DFT results

Within r²SCAN, rutile GeO$_2$ (P42/mnm) doped with Nb on 2.08% of the Ge sites (7.5×10²⁰ cm⁻³) (periodic array of neutral dopants, at the undoped r2SCAN lattice, no spin-orbit coupling) (remark: not checked against measurements) is found to have a band centre of the lowest spin-majority Nb d band within the conduction band, measured from the valence band maximum of 3.84 eV, a low-energy edge of the first majority-spin niobium d level in the conduction band, referenced to the valence band top of 3.82 eV, an E$_{top}$(lowest majority-spin Nb d, CB) − E$_{VBM}$ of 3.85 eV, a fractional occupation of the lowest-energy majority-spin Nb d level in the CB of 0.0 % and a fraction on Nb of the lowest Nb d level in the majority-spin conduction band of 64 %.